{"compound": "HgZnS₂", "space_group": "P6₃mc", "system": "in the HgZnSe₂ lattice", "method": "PBEsol", "GH [GPa]": 21.57, "Young's modulus E in the Hill approximation [GPa]": 52.94, "C11 [GPa]": 58.91, "C12 [GPa]": 20.89, "C13 [GPa]": 13.42, "C33 [GPa]": 78.31}
{"compound": "SrMnCoAs₂", "space_group": "I4̄m2", "system": "-1.6% (001) biaxial strain", "method": "RPBE", "remark": "doubtful", "net magnetization [Bohr magnetons per atom]": 0.34}